## YNi2Al3 in P6/mmm, dilute Cu solute
r2SCAN results
remark: it replaces Ni
heat of solution at saturation: -0.02 eV
change of volume: 2.5 Å³ per solute atom

## FeNi3 in I4/mmm, Mg in dilute solid solution
r2SCAN results
remark: it replaces Fe
heat of solution at saturation: 0.78 eV
change of volume: 3.5 Å³ per solute atom

## IrPdB in Fdd2, Si in dilute solid solution
r2SCAN results
remark: it replaces B
heat of solution at saturation: 0.68 eV
change of volume: 8.4 Å³ per solute atom

## WC-type molybdenum mononitride, Co in dilute solid solution
r2SCAN results
remark: it replaces Mo
heat of solution at saturation: 0.49 eV
change of volume: -1.6 Å³ per solute atom
solute moment: 1.8 μB

## Ti2AlN in P63/mmc, dilute Fe solute
r2SCAN results
remark: it replaces Al
heat of solution at saturation: 0.70 eV
change of volume: -1.4 Å³ per solute atom
solute moment: 2.9 μB

## Ce2PtIn8 in P4/mmm, dilute Au solute
r2SCAN results
remark: it replaces Pt
heat of solution at saturation: 0.11 eV
change of volume: 6.6 Å³ per solute atom

## Ni3PdSi4 in P21/m, Ru in dilute solid solution
r2SCAN results
remark: it replaces Pd
heat of solution at saturation: 0.07 eV
change of volume: -1.8 Å³ per solute atom

## lautite (CuAsS), V in dilute solid solution
r2SCAN results
remark: it replaces Cu
heat of solution at saturation: 3.05 eV
change of volume: 6.2 Å³ per solute atom
solute moment: 2.1 μB

## SrRuO3 in I4/mcm, dilute Bi solute
r2SCAN results
remark: it replaces Sr
heat of solution at saturation: 0.66 eV
change of volume: 1.2 Å³ per solute atom

## In2SbAs in P-4m2, Pt in dilute solid solution
r²SCAN+rVV10 results
remark: it replaces Sb
heat of solution at saturation: 2.26 eV
change of volume: -17.1 Å³ per solute atom

## CdI2-type titanium(IV) telluride, Al in dilute solid solution
r²SCAN+rVV10 results
remark: it replaces Ti
heat of solution at saturation: 0.62 eV
change of volume: 5.6 Å³ per solute atom

## tau7-Fe2Al3Si3, P in dilute solid solution
r2SCAN results
remark: it replaces Si
heat of solution at saturation: 1.30 eV
change of volume: -2.0 Å³ per solute atom

## TiSi2-type titanium digermanide, Zn in dilute solid solution
r2SCAN results
remark: it replaces Ge
heat of solution at saturation: 0.37 eV
change of volume: 0.9 Å³ per solute atom

## Y3Rh2Si3 in Cmcm, W in dilute solid solution
r2SCAN results
remark: it replaces Rh
heat of solution at saturation: 0.79 eV
change of volume: 4.8 Å³ per solute atom

## niobium monophosphide in I41md, Pd in dilute solid solution
r2SCAN results
remark: it replaces Nb
heat of solution at saturation: 1.87 eV
change of volume: 0.3 Å³ per solute atom

## MoTe2 in P21/m, dilute Pt solute
r²SCAN+rVV10 results
remark: it replaces Mo
heat of solution at saturation: 0.97 eV
change of volume: 5.1 Å³ per solute atom